First-principles data

Compound	Space group	System	Theory	Result
KCNTe	Pbcm	-	DFT (PBEsol)	lowest zone-centre optic mode frequency (negative when imaginary) 33.81 cm-1; mean high-frequency relative permittivity 3.816; long-wavelength refractive index n∞ averaged over polarisation directions 1.954
lithium zinc thiophosphate	I-4	-4.5% biaxial strain in the (001) plane, other dimensions held	DFT (PBEsol)	lowest zone-centre optic mode frequency (negative when imaginary) 83.61 cm-1; mean high-frequency relative permittivity 5.427; long-wavelength refractive index n∞ averaged over polarisation directions 2.329; optical anisotropy Δn (ne − no) -0.002
In2GaAs3	I-4m2	-	DFT (PBEsol)	lowest zone-centre optic mode frequency (negative when imaginary) 49.33 cm-1
L10 NiCu	P4/mmm	-2.4% biaxial strain in the (001) plane	r2SCAN meta-GGA	lowest zone-centre optic mode frequency (negative when imaginary) 188.8 cm-1
MnPtAs	F-43m	-	DFT (PBE)	lowest zone-centre optic mode frequency (negative when imaginary) 163.7 cm-1
Sm2NbVO8	I-4	-	SevenNet-0 (machine-learned potential)	lowest zone-centre optic mode frequency (negative when imaginary) 95.76 cm-1
PtPdSi2	P21/m	-3% biaxial strain in the (010) plane	DFT (PBEsol)	lowest zone-centre optic mode frequency (negative when imaginary) 57.33 cm-1
MgZnZr2O6	Cm	-	MACE-MPA-0 (machine-learned potential)	lowest zone-centre optic mode frequency (negative when imaginary) 57.46 cm-1